Simulation summary

orthorhombic rubidium metavanadate (Pbcm, No. 57) by r2SCAN+SOC -> spin splitting ΔE$_{VB}$ 0.00 meV, valence-band spin-splitting coefficient α 0.00 eV Å, SOC-induced conduction-band spin splitting 0.00 meV, spin-splitting parameter α of the conduction band 0.00 eV Å
trigonal PtMnI$_6$ (P$\bar{3}$1m, No. 162) by r2SCAN+U+rVV10 -> calculated E$_{gap}$ 1.00 eV
hexagonal Hf$_4$C$_2$BiSb (P$\bar{6}$m2, No. 187) by r2SCAN -> total DOS at the Fermi energy calculated with SOC 0.40 per eV per atom
Sr3Pt7Au2 (R-3m) by r2SCAN -> Im ε$_{inter}$ at ħω = 3 eV 11, Im ε$_{inter}$ at ħω = 5 eV 5.3
tetragonal IrScCa (P4/nmm, No. 129) by r2SCAN -> ε$_1$ at 633 nm -6.2, imaginary relative permittivity (2nk) at 633 nm 10
tetragonal AuNa$_3$O$_2$ (P4$_2$/mnm, No. 136) by r2SCAN -> in-plane (ab) hole effective mass 5.2 m_e, effective mass of holes in the c direction 6.0 m_e
hexagonal GaBaGe (P6$_3$/mmc, No. 194) by r2SCAN -> product of resistivity and electron mean free path along the least favourable axis 46.4 ×10⁻¹⁶ Ω m²
CuBe2 (Fd-3m) by r2SCAN -> formation energy -0.15 eV/atom